crystal & case & theory & result \\
\hline
reaction Al(Me-amd)(CH3)* → Al(CH3)* + Me-amd* on Cu(111) & Me-amd: N,N'-dimethylacetamidinate & rev-vdW-DF2 & Al-N bond length in the transition state (breaking bond) 2.96 Å; abs(ν$_{imag}$) at the TS, rigid slab 53 cm-1; net Bader charge of the adsorbate at the transition state 0.44 e; E$_{ZPE}$(TS) − E$_{ZPE}$(IS) -0.01 eV \\
Ti-doped polar orthorhombic ZrO$_2$ (Pca2₁) with Ti on 6.25% of cation sites & clamped to the polar phase's (001) plane at +3% biaxial strain, in its own lowest orientation, one quasi-random Zr30Ti2O64 cell & r2SCAN+rVV10 & average Bader charge per Ti atom 2.36 e; average Bader charge per Zr atom 2.69 e; average Bader charge per O atom -1.33 e \\